First-principles data

| Compound | Space group | Case | Method | Volume per atom [Å³/atom] |
|---|---|---|---|---|
| Co3RuSi8 | Cmmm | at 4 GPa | GFN1-xTB (tight binding) | 14 |